DFT results

When interstitial H in InAl3P4 (space group P-43m) (an ordered alloy) is calculated with DFT-HSE06, the shortest H–P separation, defect charge +1 is 1.44 Å and the shortest H–Al separation, defect charge -1 is 1.92 Å.